Calculated properties

Formula  Space group  System  Theory  Remark  Result
polar o-Hf₀.₅Zr₀.₅O₂ with 6.25% of the cations replaced by Er and 1.56% of the O sites left vacant as compensation  -  biaxially strained (+2%) (111) film, single Hf₁₅Zr₁₅Er₂O₆₃ SQS, coherent polarization reversal through the tetragonal structure  r2SCAN+rVV10  4f levels left out  volume per cation site (at the transition state) 34.30 Å³; computed band gap (at the transition state) 4.07 eV
interstitial O near the interface of Hf0.5Zr0.5O2/SiO2 on Si(001)  -  0.6 Å into the Si from interface 1, the upper (001) face of Si against SiO2, bonded to 2 Si at charge 0  r2SCAN  one site in one model; shallow levels aren't counted; the defect moves or rebonds away from this site  stable charge across the gap of Si 0.00 e
amorphous Ga-Zn oxide (Ga:Zn = 1:5)  -  Zn atom (bonded to 4 O; to 5 O without the defect; 3.20 Å from the defect) at an O vacancy holding two H (charge 0; as two H on metals; the missing O was bonded to 1 Ga and 3 Zn; nearest metals Ga at 1.8 Å, Zn at 2.0 Å, Zn at 2.7 Å, Zn at 2.8 Å and Zn at 3.1 Å)  HSE06 on r2SCAN geometries  such values missed their lab check; a learned potential made the glass  quadrupole coupling C_Q of ⁶⁷Zn -17.7 MHz
monoclinic hafnia  P2₁/c  Liᵢ-Ti_Hf complex, net magnetization 1 μB (q = 0), 2 μB (q = -1)  HISS  such values missed their lab check  vertical emission energy if radiative (electron capture at charge 0) 0.09 eV; vertical photoionization energy (electron release from charge -1) 2.17 eV